DFT results

| compound | space group | case | method | remark | result |
|---|---|---|---|---|---|
| HfTiNi2Si2 | R3m | (11-20) surface, 6.0 Å film | DFT-HSE06 | doubtful: the run may have ended in a false, metastable or unconverged electronic or spin state | calculated VBM–CBM gap 0.00 eV |
| HgZn4SeTe4 | No. 8 | - | DFT-PBEsol | - | electron effective mass m* 0.06 m_0 |
| Pd5Ag | No. 123 | O_i (q = 0) center, in the palladium-rich limit, using a cell of 54 atoms | GAM | doubtful: it includes the strain energy of another functional's geometry | ΔE_f 1.98 eV |
| orthorhombic CuGeO3 | Pmma | - | PBEsol+DMFT | not the ground state | largest long-lived d-shell local moment in the paramagnetic state 0.863 Bohr magnetons; maximum instantaneous local moment of a d shell 0.941 Bohr magnetons |
| (110) Ti2CrZn surface | No. 123 | 4.3 Å thick film | PET-OMat-S (machine-learned potential) | - | surface energy γ 1.89 J/m² |
| HfBiTe | No. 166 | - | MACE-MPA-0 (machine-learned potential) | doubtful: it includes the strain energy of another functional's geometry | heat of formation -0.40 eV/atom |
| (001) VGa2Al8 surface | No. 2 | 20.8 Å thick film | DFT (LDA) | - | WF 4.44 eV |
| (100) Fe2Co2Al7 surface | No. 12 | 8.9 Å thick film | DFT-HSE06 | doubtful | spin polarization near E_F 24.13 % |
| wurtzite-stannite Cu2CdSiS4 | - | Nb_Cd center, 1/4 substitution | DD-RSH-CAM | - | calculated E_LUMO − E_HOMO 1.269 eV; net magnetic moment of the simulation cell (spin only) 1 Bohr magnetons; largest local spin magnetic moment μ_spin 0.684 Bohr magnetons |
| Cs4H2FBr | Pmmm | - | HSEsol | doubtful | hole effective mass m_h* harmonically averaged over directions 0.851 m_0 |
| Mo3SeS3Te2 | No. 8 | - | rVV10 | - | cell volume per atom 21.3 Å3/atom |
| PdGeS | No. 29 | - | DFT-HSE06 | - | calculated maximum bandgap in the neighbourhood of the Fermi energy 0.479 eV; calculated E_LUMO − E_HOMO 0.479 eV |
| NbMo3S7Se | No. 8 | V_S (q = 0) center (site 2 of 7), supercell size: 24 atoms, reference: pure elements | rVV10 | - | ΔE_f 3.16 eV |
| AuCu2Zn | No. 22 | - | OFR2 | - | DOS within ~0.4 eV of E_F 0.294 states/eV per atom |
| AgAuPdSn | F-43m | - | HISS | - | DOS within ~0.2 eV of E_F 0.258 states/eV per atom; ⟨v_F⟩ 13.07 10⁵ m/s |
| NbPd12Al3 | No. 123 | - | vdW-DF-C09 | - | DOS within ~0.4 eV of E_F 0.551 states/eV per atom |
| La2RhGa | No. 11 | - | PET-OMAD-S (machine-learned potential) | - | minimum optical phonon frequency ω_min at the Γ point (imaginary modes negative) 48.64 cm-1 |
| Cd2In2O5 | R3m | - | DFT-HSE06 | - | calculated VBM–CBM gap 1.60 eV |
| chalcopyrite ZnGeAs2 | - | - | DFT-r2SCAN | - | incompressibility 71 GPa |
| Cu3TeS3F | No. 160 | - | DFT-PBEsol | - | unit-cell parameter a 7.130 angstrom; cell parameter along the c axis 9.824 angstrom |
| Ta4NbPt | No. 38 | - | DFT-r2SCAN | - | cell volume per atom 17.4 Å3/atom |
| rock-salt TaC | Fm-3m | - | HISS | - | DOS within ~0.4 eV of E_F 0.231 states/eV per atom |
| BaSbAs | P3m1 | Al substituting for As, 1 in 9 | DFT-r2SCAN | doubtful: the cells may differ in a second way, such as a distortion that only some of them made, so their differences needn't come from the stated change | substitution energy 0.50 eV |
| Co2Cu2In2BiSb | Pm | - | DFT-r2SCAN | - | transverse sound velocity v_t of the polycrystalline aggregate 2.105 km s⁻¹; Θ_D (elastic) 272.1 K |
| Sr2Ir2Si | C2/c | - | DFT-r2SCAN | - | cell volume per atom 22.4 Å3/atom |
| MgTaIr2 | P4/mmm | neutral Ta-on-Ir antisite, 32-atom cell | DFT-r2SCAN | - | average outward displacement of the defect's nearest neighbors 0.045 angstrom; maximum host-atom displacement 0.097 angstrom |
| (100) Mg2ZrRh surface | No. 139 | 10.7 Å thick film | DFT-r2SCAN | - | DOS within ~0.2 eV of E_F 0.693 states/eV per atom |
| Mn2GeI6 | P-31m | sheet, 1 layer | r2SCAN+rVV10 | not the ground state | calculated VBM–CBM gap 2.58 eV |
| URhSn | P-62m | neutral Rh vacancy (next to 3 Sn and 6 U), 27-atom cell | DFT-r2SCAN | - | DOS within ~0.4 eV of E_F 0.915 states/eV per atom; spin polarization near E_F 62.31 %; net magnetic moment of the simulation cell (spin only) 21.24 Bohr magnetons; largest local spin magnetic moment μ_spin 2.429 Bohr magnetons |
| Al8NP7 | No. 115 | O_i (q = 0) center, 64-site supercell | evGW0@r2SCAN | - | calculated maximum bandgap in the neighbourhood of the Fermi energy 1.901 eV; calculated E_LUMO − E_HOMO 1.901 eV |
| Pd3Te2 | No. 72 | - | DFT-r2SCAN | - | cell volume per atom 20.0 Å3/atom |
| MnFePt2Ni4 | No. 25 | - | DFT-r2SCAN | - | unit-cell parameter a 3.651 angstrom; unit-cell parameter b 3.713 angstrom; cell parameter along the c axis 7.312 angstrom |